According to HSE06, rhombohedral Cu4SiP in R-3m, no. 166 (remark: without LO-TO splitting) has a highest Γ-point phonon frequency of 327 cm^-1.
According to HISS, tetragonal Rb2PI5 in I4mm, no. 107 has a Debye temperature derived from elastic moduli of 105.1 K.
According to TM, tetragonal BaMgAsBr in P4/nmm, no. 129 has a mean atomic volume of 28.5 A^3/atom.
At the LDA level, tetragonal aluminum monoxycarbide (Al2CO) in P-4m2, no. 115 shows a computed band gap of 0.93 eV.
At the HSE06 level, trigonal Ga4P2AsSb in P3m1, no. 156 (+1% axial strain in the [1-100] direction) shows a computed direct gap Eg,dir of 0.223 eV.
At the HSE06 level, orthorhombic germanium disulfide (GeS2) in Pnnm, no. 58 (lattice fixed to that of PbS2) shows an average nearest-neighbor distance of 2.377 Å and a mean distance between the germanium site and the 6 closest atoms of 2.988 Å.
At the HSE06 level, CuCdScS3 in Cm shows a ΔHf of -1.15 eV per atom.
According to PBEsol, tetragonal AgNiZn2 in P4/mmm, no. 123 (remark: without LO-TO splitting) has a highest Γ-point phonon frequency of 224 cm^-1.
At the HSE06 level, monoclinic Mg2CdSc6In3 in C2/m, no. 12 shows a mean density of states in a window of roughly ±0.4 eV centred on EF of 0.575 states/eV per atom.
At the GFN1-xTB (tight binding) level, rhombohedral Bi3AsSe6 in R3m, no. 160 ((0001)-plane biaxial strain: +2%) shows a strain energy per atom of 4.932 meV atom⁻¹ and a mean in-plane stress (negative in compression) of 1.578 GPa.
At the HSE06 level, monoclinic Hf4S5Se3 in Pm, no. 6 shows a computed direct gap Eg,dir of 1.535 eV.
At the HSE06 level, TlCdRhBr6 in P312 shows a computed band gap of 2.75 eV.
According to PBEsol, monoclinic Pb3CdSe4 in C2/m, no. 12 has a mean atomic volume of 26.8 A^3/atom.
According to HSE06+D3(BJ), trigonal Hf3S4Se2 in P3m1, no. 156 has a bulk elastic modulus of 45 GPa.
At the HSE06 level, tetragonal Tl2HSCl in P4mm, no. 99 shows a lowest optical phonon frequency at Γ (imaginary shown as negative) of -113.6 cm^-1.
According to PBEsol, tetragonal NaLiAg2HfS4 in P-42m, no. 111 has a ΔHf of -0.97 eV per atom.